First-principles data

gaseous CoCl2(SMe2) was studied in ωB97M-V//PBE0-D3(BJ), where its relative energy of the broken-symmetry doublet (quartet = 0) equals 73.3 kJ mol⁻¹.